At the r2SCAN+rVV10 level, CuIn3P2Te2 [P-4m2] shows an electron density of states mass of 0.054 m_e, an effective density of conduction states at 300 K of 3.1e+17 per cm³, a distance to the next conduction band of 0.87 eV, a hole mass of 0.45 m_e, a hole density of states mass of 1.3 m_e and an effective density of valence states at 300 K of 3.6e+19 per cm³. At the r2SCAN+rVV10 level, Tl2ErYSe4 (thallium erbium yttrium selenide) [P2/m] shows an electron density of states mass of 2.2 m_e, an effective density of conduction states at 300 K of 8.4e+19 per cm³, a distance to the next conduction band of 0.00 eV, a hole mass of 0.28 m_e, a hole density of states mass of 0.31 m_e and an effective density of valence states at 300 K of 4.3e+18 per cm³. According to r2SCAN+rVV10, Au2SbS2 [C2/m] has an electron density of states mass of 1.1 m_e, an effective density of conduction states at 300 K of 2.9e+19 per cm³, a distance to the next conduction band of 1.40 eV, a hole mass of 0.84 m_e, a hole density of states mass of 0.93 m_e and an effective density of valence states at 300 K of 2.3e+19 per cm³. According to r2SCAN meta-GGA, LaCuPuS4 (lanthanum copper plutonium sulfide) [P-1] has an electron density of states mass of 5.2 m_e, an effective density of conduction states at 300 K of 3e+20 per cm³, a distance to the next conduction band of its spin of 0.00 eV, a distance to the conduction bottom of the other spin of 0.30 eV, a hole mass of 6.8 m_e and a hole density of states mass of 4.9 m_e. According to r2SCAN+rVV10, C13H10ClNO3S [P-1] has an electron density of states mass of 9.2 m_e, an effective density of conduction states at 300 K of 6.9e+20 per cm³, a distance to the next conduction band of 0.01 eV, a hole mass of 18 m_e, a hole density of states mass of 11 m_e and an effective density of valence states at 300 K of 9.6e+20 per cm³. According to r2SCAN+rVV10, δ-germanium disulphide [I41/acd] has an electron density of states mass of 1.1 m_e, an effective density of conduction states at 300 K of 2.7e+19 per cm³, a distance to the next conduction band of 0.10 eV, a hole mass of 3.0 m_e, a hole density of states mass of 4.8 m_e and an effective density of valence states at 300 K of 2.6e+20 per cm³. At the r2SCAN meta-GGA level, Cr2SeS2 [Immm] shows an electron density of states mass of 4.6 m_e, an effective density of conduction states at 300 K of 2.5e+20 per cm³, a distance to the next conduction band of its spin of 0.00 eV, a hole mass of 0.74 m_e, a hole density of states mass of 0.82 m_e and an effective density of valence states at 300 K of 1.9e+19 per cm³. At the r2SCAN meta-GGA level, anti-B-sesquioxide-type trimagnesium dinitride [C2/m] shows an electron density of states mass of 0.21 m_e, an effective density of conduction states at 300 K of 2.4e+18 per cm³, a distance to the next conduction band of 1.58 eV, a hole mass of 1.3 m_e, a hole density of states mass of 4.3 m_e and an effective density of valence states at 300 K of 2.2e+20 per cm³. According to r2SCAN meta-GGA, CaSF [I4/mmm] has an electron density of states mass of 1.2 m_e, an effective density of conduction states at 300 K of 3.3e+19 per cm³, a distance to the next conduction band of 0.72 eV, a hole mass of 1.5 m_e, a hole density of states mass of 5.5 m_e and an effective density of valence states at 300 K of 3.3e+20 per cm³. According to r2SCAN+rVV10, KNaPb2Cl6 [R3] has an electron density of states mass of 3.9 m_e, an effective density of conduction states at 300 K of 2e+20 per cm³, a distance to the next conduction band of 0.02 eV, a hole mass of 0.83 m_e, a hole density of states mass of 0.80 m_e and an effective density of valence states at 300 K of 1.8e+19 per cm³. At the r2SCAN meta-GGA level, chalcopyrite-type zinc silicon diphosphide shows an electron density of states mass of 0.51 m_e, an effective density of conduction states at 300 K of 9.2e+18 per cm³, a distance to the next conduction band of 0.24 eV, a hole mass of 0.46 m_e, a hole density of states mass of 0.52 m_e and an effective density of valence states at 300 K of 9.3e+18 per cm³. As measured, it has a hole mass of 0.4 m_e. At the r2SCAN+U+rVV10 level, RbKCoCl4 (rubidium potassium cobalt chloride) [P21/m] shows an electron density of states mass of 15 m_e, an effective density of conduction states at 300 K of 1.5e+21 per cm³, a distance to the next conduction band of its spin of 0.00 eV, a hole mass of 11 m_e, a hole density of states mass of 10 m_e and an effective density of valence states at 300 K of 8.3e+20 per cm³. At the r2SCAN+rVV10 level, CsCoScTe3 (cesium cobalt scandium telluride) [Cmcm] shows an electron density of states mass of 6.4 m_e, an effective density of conduction states at 300 K of 4.1e+20 per cm³, a distance to the next conduction band of its spin of 0.00 eV, a hole mass of 0.54 m_e, a hole density of states mass of 1.5 m_e and an effective density of valence states at 300 K of 4.6e+19 per cm³. According to r2SCAN+rVV10, Ba2YAlTe5 (barium yttrium aluminum telluride) [Cmc21] has an electron density of states mass of 0.62 m_e, an effective density of conduction states at 300 K of 1.2e+19 per cm³, a distance to the next conduction band of 0.06 eV, a hole mass of 0.67 m_e, a hole density of states mass of 0.86 m_e and an effective density of valence states at 300 K of 2e+19 per cm³. At the r2SCAN meta-GGA level, NaLiGa2Si4O12 [C2] shows an electron density of states mass of 0.45 m_e, an effective density of conduction states at 300 K of 7.5e+18 per cm³, a distance to the next conduction band of 2.54 eV, a hole mass of 3.8 m_e, a hole density of states mass of 5.7 m_e and an effective density of valence states at 300 K of 3.4e+20 per cm³. According to r2SCAN+rVV10, C16H26Cl2N2O16 [P-1] has an electron density of states mass of 8.1 m_e, an effective density of conduction states at 300 K of 5.8e+20 per cm³, a distance to the next conduction band of 0.32 eV, a hole mass of 6.2 m_e, a hole density of states mass of 8.9 m_e and an effective density of valence states at 300 K of 6.6e+20 per cm³. At the r2SCAN+U level, Tl2CaNiF6 (thallium calcium nickel fluoride) [Fm-3m] shows an electron density of states mass of 1.1 m_e, an effective density of conduction states at 300 K of 2.9e+19 per cm³, a distance to the next conduction band of its spin of 0.70 eV, a hole mass of 4.9 m_e, a hole density of states mass of 9.9 m_e and an effective density of valence states at 300 K of 7.8e+20 per cm³. According to r2SCAN meta-GGA, NaSr2AlP3 (sodium strontium aluminum phosphide) [C2/m] has an electron density of states mass of 1.2 m_e, an effective density of conduction states at 300 K of 3.5e+19 per cm³, a distance to the next conduction band of 0.84 eV, a hole mass of 0.55 m_e, a hole density of states mass of 1.1 m_e and an effective density of valence states at 300 K of 2.8e+19 per cm³. At the r2SCAN+rVV10 level, C5H4CuNS [C2/c] shows an electron density of states mass of 14 m_e, an effective density of conduction states at 300 K of 1.3e+21 per cm³, a distance to the next conduction band of 0.00 eV, a hole mass of 3.5 m_e, a hole density of states mass of 2.8 m_e and an effective density of valence states at 300 K of 1.2e+20 per cm³. According to r2SCAN meta-GGA, CsK2TaO4 (cesium potassium tantalum oxide) [I-42m] has an electron density of states mass of 0.53 m_e, an effective density of conduction states at 300 K of 9.7e+18 per cm³, a distance to the next conduction band of 2.01 eV, a hole mass of 10 m_e, a hole density of states mass of 16 m_e and an effective density of valence states at 300 K of 1.5e+21 per cm³. According to r2SCAN+rVV10, Y2ZrS5 (yttrium zirconium sulfide) [Cmcm] has an electron density of states mass of 2.0 m_e, an effective density of conduction states at 300 K of 6.9e+19 per cm³, a distance to the next conduction band of 0.00 eV, a hole mass of 0.74 m_e, a hole density of states mass of 1.6 m_e and an effective density of valence states at 300 K of 5e+19 per cm³. At the r2SCAN meta-GGA level, Rb3K3ZnF8 (rubidium potassium zinc fluoride) [R-3m] shows an electron density of states mass of 0.61 m_e, an effective density of conduction states at 300 K of 1.2e+19 per cm³, a distance to the next conduction band of 2.58 eV, a hole density of states mass of 43 m_e, an effective density of valence states at 300 K of 7e+21 per cm³ and a distance to the next valence band of 0.00 eV. According to r2SCAN meta-GGA, Rb4CuZn3F12 (rubidium copper zinc fluoride) [I4/mmm] has an electron density of states mass of 19 m_e, an effective density of conduction states at 300 K of 2e+21 per cm³, a distance to the next conduction band of its spin of 2.52 eV, a hole mass of 5.6 m_e, a hole density of states mass of 4.5 m_e and an effective density of valence states at 300 K of 2.4e+20 per cm³. According to r2SCAN+rVV10, KNa2PuI6 [R3] has an electron density of states mass of 16 m_e, an effective density of conduction states at 300 K of 1.7e+21 per cm³, a distance to the next conduction band of its spin of 0.01 eV, a distance to the conduction bottom of the other spin of 1.72 eV, a hole density of states mass of 19 m_e and an effective density of valence states at 300 K of 2.1e+21 per cm³.